Calculated properties

1. O interstitial defect near the interface between SiO2 and the underlying Si3N4, on the a-Si3N4 side, 1.4 Å from interface 2, bonds to Si: 2 at charge +2, 2 at charge -2: HSE06 (remark: one site in one model; the glass itself may hold the carrier; includes a wider rearrangement of the stack; the defect moves or rebonds away from this site; not converged with the cell's size; its depth differs with its charge; this method missed its lab check; includes rebonding) vertical defect level above the valence band edge of amorphous Si3N4, charge state +2 to +1 1.95 eV, E_relax after vertical transition (+2 → +1) 1.79 eV, configuration coordinate displacement ΔQ for the +2/+1 transition 7.4 amu^½ Å
2. (10-14) facet of NiCl2, ligand transfer Cl* + Ga(CH3)3 → CH3* + GaCl(CH3)2, which hands CH3 to a top Ni atom (originally bonded to 5 Cl), 1.44 nm² slab cell: rev-vdW-DF2//r2SCAN+rVV10 (remark: not checked against measurements; its electronic state is in doubt) E(adsorbed products) − E(separated reactants) 0.16 eV
3. baddeleyite (O2Zr), Hf_Zr–O_i center, spin-1/2 center with charge -1 and roughly C1 symmetry: r2SCAN on HSE06 geometries (remark: this charge is never the stable one) total spin population on the Hf atoms -0.01 electrons, total spin population on the O atoms 1.04 electrons, total spin population on the Zr atoms -0.04 electrons
4. Ge, Fe_i center, charge q = 0, 2S = 2: r²SCAN nearest-neighbor Fe–Ge distance (4 Ge atoms) 2.49 Å, distance from Fe to each of its 5th through 10th closest Ge neighbors 2.87 Å
5. Sb2Te3, primary knock-on tellurium atom, tetradymite-type (R-3m), 6-fold Sb coordination of the PKA, 140 atoms, 0 K, r2SCAN+rVV10 lattice constants, PKA launched ~3° from the bond vector to one neighbour, 3° from the nearest PKA→neighbour bond vector, polar angle 132° from c, passing 0.2 Å from the Sb atom 3.2 Å along its path, one run with E_PKA = 9.09 eV: r2SCAN molecular dynamics distance between the recoiling atom and its original site 8.04 fs into the recoil 0.30 Å, distance between the recoiling atom and its original site 11.11 fs into the recoil 0.41 Å, distance between the recoiling atom and its original site 17.37 fs into the recoil 0.63 Å, distance between the recoiling atom and its original site 24.02 fs into the recoil 0.85 Å, distance between the recoiling atom and its original site 36.49 fs into the recoil 1.16 Å, distance between the recoiling atom and its original site 51.8 fs into the recoil 1.27 Å
6. amorphous indium gallium zinc oxide with an atomic ratio of In:Ga:Zn = 1:2:1, O atom (bonded to 2 In and 1 Ga; 2.90 Å from the defect) at an O vacancy holding one H (charge +1; as H on metal; the missing O was bonded to 1 In and 2 Ga; nearest metals Ga at 1.6 Å, Ga at 2.8 Å, In at 2.8 Å, In at 2.9 Å and Zn at 3.2 Å): LAK on r2SCAN geometries (remark: such values missed their lab check; a learned potential made the glass) ¹⁷O quadrupole coupling C_Q (eQV_zz/h) 4.41 MHz
7. breaking of the Ge-Si bond in a cluster model of SiGe, GeH2F-SiH3, on reaction with F⁻ in the aqueous phase, 3 added explicit waters, c(etchant) = 1 mol/L, associative path instead of the lowest path located: ωB97M-V/C-PCM//B3LYP-D4 (remark: this method missed its lab check; rough, as a constrained structure stands in for a saddle; ωB97M-V's barriers for Ge and SiGe are far above those from measured etch rates) Gibbs free energy barrier at 25 °C (largest rise from the reactants or any preceding minimum) 137.8 kJ/mol
8. a-GaZnO (Ga:Zn = 1:1), Ga atom (bonded to 4 O at 1.80 to 1.90 Å) (the lower in coupling of 2 such), pristine structure from quench run 4: LAK on r2SCAN geometries (remark: such values missed their lab check; a learned potential made the glass) C_Q(⁷¹Ga) -12.2 MHz
9. gaseous SbO, name: antimony monoxide: binary-encounter-Bethe (BEB) theory on G0W0 levels//ωB97X-D3(BJ) (remark: not checked against measurements) electron energy E_max at peak ionization cross section 66 eV
10. bare GaN(10-10) surface, ordered monolayer of the phosphonic acid C4H11O3P (R-PO(OH)2 → RPO3H* + H*, R = butyl, H* on a surface anion): r2SCAN+rVV10 on rev-vdW-DF2 geometries (remark: not checked against measurements; a small difference, which magnifies errors; at one density or more, protons moved, so the layer isn't quite the equation's product) differential reaction energy per molecule from 2.43 to 3.04 molecules/nm² (negative = favorable) -6.2 eV, differential reaction energy per molecule from 3.04 to 4.06 molecules/nm² (negative = favorable) -2.0 eV
11. amorphous indium gallium zinc oxide with an atomic ratio of In:Ga:Zn = 1:3:6, O atom (bonded to 1 In, 1 Ga and 1 Zn; 2.96 Å from the defect) at an O vacancy (charge +2; the missing O was bonded to 1 Ga and 3 Zn; nearest metals Zn at 2.0 Å, Zn at 2.5 Å, Zn at 2.8 Å, Zn at 2.8 Å and Ga at 3.0 Å): r²SCAN (remark: not checked against measurements; a learned potential made the glass; includes a lasting rearrangement of the glass; without the cell's charged background, about 0.2 eV higher per unit of positive charge; with the core hole its sign may differ) initial-state O 1s core-level shift (CLS) from the mean O binding energy in the defect-free film -0.20 eV, O 1s BE shift (initial state only, same atom, defective minus pristine) -0.11 eV
12. one rhenium atom on free-standing monolayer 1H-MoSe2 with oxygen in place of one selenium of the upper face, relaxed adsorption geometry, approach from above, periodic sheet of 81 atoms: HSE06+rVV10 on r2SCAN+rVV10 geometries E_HOMO vs. vacuum level on the side with the atom -5.24 eV, lowest unoccupied level relative to vacuum on the atom side -4.14 eV
13. low-cristobalite SiO2(101) carrying 4.9 single (Q³) SiOH groups per 100 Å², reaction O-SiMe2Cl* + H2O → O-SiMe2(OH)* + HCl (co-reactant's ligand exchange; following O-H* + SiMe2Cl2 → O-SiMe2Cl* + HCl; the grafted Si is bonded to one O of the surface), A_cell = 1.63 nm²: HSE06-D3(BJ)//r2SCAN+rVV10 with a ωB97M-V cluster correction (remark: not checked against measurements) reactant adsorption energy (negative if bound) -0.71 eV, reaction energy from separated reactants to separated products -0.15 eV, energy change on going from infinitely separated reactants to surface-bound products, before any desorb -0.57 eV, gaseous product desorption energy 0.43 eV
14. In2O3(111) (bixbyite, clean surface), F atom (bonded to 2 In of the surface) of reacted XeF2 (split into FXe (on O) and F (on In)), adsorbed at an areal density of 0.56/nm²: HSE06 ΔSCF on r2SCAN+rVV10 geometries (remark: its lab check passed, but had no case like this; other products may be lower) F 1s core-level binding energy (CLBE, from the surface's pre-adsorption vacuum level, aligned to one measured peak) 688.53 eV
15. polar orthorhombic (Pca21) HfO2 with N on 3.12% of the anion sites and H on 3.12% of the anion sites, stress-free, Hf32O60N2H2 cell, uniform polarization reversal with oxygen crossing the cation planes, through Pbcm: r2SCAN+rVV10 (remark: this method missed its lab check; real films switch at far lower fields) intrinsic coercive field from max. dE/dP along the path, forward switching 18.9 MV/cm, homogeneous-switching coercive field from the path's steepest slope, backward 18.8 MV/cm
16. monolayer TaOI2 (NbOI2 type), structure relaxed starting from a polar configuration: r2SCAN+rVV10 (remark: not checked against measurements; it has no polar well) computed VBM–CBM gap 1.24 eV
17. the aqueous cleavage of the Ge-O bond of Ge(GeH3)(OH)2-OGeH3 (a cluster model of germanium's native oxide) by H2O2 (keeping its O-O bond), 3 further explicit waters, etchant at 1 mol/L, associative path: LC-ωPBE-D3(BJ)/SMD//B3LYP-D4 (remark: this method missed its lab check) G(reactant complex) − G(separated reactants) at 25 °C 20.6 kJ/mol, free-energy difference at 25 °C (first intermediate, an adduct, minus separated reactants) 86.9 kJ/mol, Gibbs free energy of the second intermediate (adduct) relative to the separated reactants at 25 °C 53.2 kJ/mol, relative Gibbs energy of the post-reaction complex (25 °C, separated reactants as zero) 36.6 kJ/mol
18. the first transition state in the aqueous cleavage of the Si-N bond of Si(CH3)(NH2)2-NHSiH3 (a cluster model of SiCN) by HF with H3PO4, 3 further explicit waters, etchant at 1 mol/L, its parts already together, associative path; at this point: Si-F forms: ωB97M-V/SMD//B3LYP-D4 Wiberg index of the scissile Si–N bond to the leaving group 0.91, IAO charge on the central Si atom 1.70 e, IAO charge on the leaving N -1.15 e, WBI(Si–F, forming) 0.13
19. surface reaction HCOOH(ads) → HCO(ads) + OH(ads) on CH2CHCH2-covered Ir(111) (2.9 CH2CHCH2 per nm²), slab cell with a surface area of 1.03 nm²: rev-vdW-DF2 (remark: not checked against measurements) ΔE_rxn (species adsorbed separately) -0.04 eV
20. Al-substituted CdTe (F-43m, 6.25% Al occupancy on the Cd site, 9.0×10²⁰ cm⁻³), regular array of uncharged dopant atoms, r2SCAN+rVV10-optimized cell of the undoped host, spin-orbit effects omitted: LAK on r2SCAN geometries (remark: the same calculation in HSE06 missed its lab check) computed change in E_g on adding as many electrons to the undoped host in jellium -0.008 eV
21. BBrI2 + HI → BI3 + HBr (gas-phase protonolysis): PBE0-D3(BJ)//ωB97X-D3(BJ) (remark: the same calculation in ωB97M-V missed its lab check on activation energies) activation enthalpy at 298 K relative to the separated reactants on the singlet surface 67.7 kJ/mol
22. Zn and Ge co-doped wurtzite GaN (12.5% and 12.5% of cation sites, respectively), 0 GPa, Ga36Zn6Ge6N48 quasirandom supercell, single configuration: PBEsol (remark: the same calculation in r2SCAN+rVV10 missed its lab check) high-frequency relative permittivity ε_∞ perpendicular to c 6.20, out-of-plane optical dielectric constant (parallel to c) 6.43
23. AlSb [F-43m], vacancy on Al's site, charge -3: PBEsol (partly with r2SCAN force constants) + T-matrix (remark: not checked against measurements; the defect's scattering is probably a little low; a charged defect's resonance can depend on the cell's size; the change in the bonds probably reaches beyond the atoms calculated; from a small supercell, whose images affect the defect strongly; a lower structure may have been missed; this charge state may not be the stable one) lowest resonant phonon-scattering frequency, sharp or broad, from the scattering phase shifts 2.7 THz
24. reactant complex of Sb(N(CH3)2)3 + NH2 → Sb(CH3NCH2)(N(CH3)2)2 + NH3 (gas-phase abstraction), multiplicity = 2: ωB97X-D3(BJ) C-H bond length (bond that breaks during the reaction) 1.10 Å, MBO of the C–H bond that breaks in the reaction 0.96, N–H distance (bond formed in the reaction) 2.69 Å, MBO of the N–H bond that forms in the reaction 0.00
25. amorphous indium gallium zinc oxide with an atomic ratio of In:Ga:Zn = 3:2:1, In atom (bonded to 5 O and 1 H; to 5 O without the defect; 2.17 Å from the defect) at interstitial H (charge -1; as H on metal; nearest metals In at 1.9 Å, In at 2.2 Å, In at 2.7 Å, In at 2.8 Å and Ga at 2.9 Å): LAK on r2SCAN geometries (remark: such values missed their lab check, which had only other elements; a learned potential made the glass; usually not the lowest form at this charge) C_Q (e²qQ/h) of ¹¹⁵In -189 MHz
26. a-InGaO (In:Ga = 2:1), O atom (bonded to 3 In; 2.78 Å from the defect) at an O vacancy (charge 0; the missing O was bonded to 3 In; nearest metals In at 1.6 Å, In at 1.9 Å, In at 2.3 Å, In at 3.3 Å and In at 3.5 Å): r²SCAN (remark: not checked against measurements; a learned potential made the glass; with the core hole its sign may differ) initial-state O 1s core-level shift (CLS) from the mean O binding energy in the defect-free film -0.08 eV, O 1s BE shift (initial state only, same atom, defective minus pristine) -0.01 eV
27. reaction CoCp(CO)2* → CoCp(CO)* + CO* on Co/Si-terminated CoSi(100) precovered with 20.5 Co per nm², slab cell with a surface area of 1.56 nm²: r2SCAN+rVV10//rev-vdW-DF2 (remark: the same calculation in rev-vdW-DF2 missed its lab check on clean surfaces' barriers; the energy of spin polarization is rev-vdW-DF2's; no saddle was found on the path; the slab's lower magnetic state isn't used; the top lies below the separated reactants or products) barrier along the proposed path, relative to the gas-phase reactant -4.25 eV
28. perovskite CaTiO3 with 4 Ca replaced by Bi and 4 Ti by Sc in a supercell of 8 formula units, one SQS supercell, lattice and ions fully relaxed: PBEsol (remark: not checked against measurements; the perovskite cell's tilts and polarity may come from its cation order) ΔE_f w.r.t. 0.5 CaTiO3 + 0.5 BiScO3 (both perovskite) 98.8 meV per formula unit
29. surface-fluorinated wurtzite ZnO(10-10), θ(F) = 11.9 nm⁻², ligand transfer F* + Al(CH3)3 → CH3* + AlF(CH3)2, which hands CH3 to a top Zn atom (originally bonded to 4 F and 1 O), 1.34 nm² slab cell: RPBE//r2SCAN+rVV10 (remark: not checked against measurements; the surface is metastable, as it has a lower form) energy of the most stable bound configuration located relative to reactants at infinite separation -1.48 eV, reaction energy from the most strongly bound state found to the separated products 1.12 eV
30. hydroxylated α-Al2O3(0001), with 15.3 bridging OH per nm², reaction O-H* + VCl4 → O-VCl3* + HCl (first ligand exchange), 1.37 nm² cell: RPBE//r2SCAN+rVV10 (remark: r2SCAN+rVV10 missed its lab check on barriers; other bonds change too) surface reaction barrier from the adsorbed reactant, E_act 1.51 eV, transition-state energy relative to the separated reactants 1.23 eV, backward barrier from the adsorbed products 1.05 eV
31. (100)-cut slab of B1-MgO (Fm-3m) with 7 cationic layers and vacuum on both sides, 3×3 cell, bare, 1 Be_Mg per 79 Å² cell, dopants in the outermost cation layer: LDA on r2SCAN+rVV10 geometries (remark: the same calculation in r2SCAN+rVV10 missed its lab check) Be segregation energy relative to the film center, negative when favorable -0.230 eV per Be
32. Zr on Ti's site in amorphous Ti35Al15N50, mean over sites: RPBE on r2SCAN geometries (remark: not checked against measurements; a learned potential made the glass) substitutional formation energy referenced to bulk Zr and bulk Ti -0.02 eV